We ran r2SCAN on tetragonal AgPd3Zr2 (P4mm) and found that its bulk modulus B_0 is 152 GPa. When hexagonal Al3FeSc3Si2 (P-62m) is calculated with r2SCAN, the bulk modulus B_0 is 108 GPa.